Simulation summary

At the HSE06 at r2SCAN's lattice level, C on Si's site next to interstitial C in 4H-SiC in P63mc (4H polytype, charge +1, Cs symmetry, local vibrational mode: the 2nd highest of 7) shows a harm. freq. of 1146 cm^-1. At the DFT-PBEsol level, the band of the antisymmetric Si-H stretch of SiH3 bonded to Si (2 modes per cell) at the reacting site after the step Si2H6(g) → Si2H5* + H* (at the two atoms of one dimer (bare Si and bare Si)) on otherwise H-passivated Si(001)-(2×1) surface (cell area 2.4 nm²) (remark: the product may have lower forms) shows a harmonic freq. (intensity-weighted avg.) of 2148 cm^-1. According to rev-vdW-DF2, the band of the antisymmetric C-H stretch of CH3 bonded to Si (4 modes per cell) at the reacting site after the step O-H* + SiMe2(NMe2)2 → O-SiMe2(NMe2)* + HNMe2 on α-Al₂O₃(0001) (hydroxylated, bridging OH: 15.3 nm⁻²) (cell area 1.4 nm²) (remark: such values missed their lab check in r2SCAN+rVV10; the product may have lower forms) has a harmonic freq. (intensity-weighted avg.) of 3001 cm^-1. At the r2SCAN+rVV10 level, the band of the symmetric C-H stretch of CH2 bonded to two C (mixed with the symmetric C-H stretch of CH3 bonded to C; one mode per cell) at the reacting site after the step O-H* + Si(nPr)Cl3 → O-Si(nPr)Cl2* + HCl on hydroxylated (101) face of α-cristobalite SiO₂ with 4.9 OH nm⁻² present as single silanols (cell area 1.6 nm²) (remark: such values missed their lab check in r2SCAN+rVV10; the product may have lower forms) shows a harm. freq. of 3015 cm^-1, an anharmonic frequency (Morse estimate) of 2886 cm^-1 and a harmonic freq. (deuterated, H → D) of 2192 cm^-1.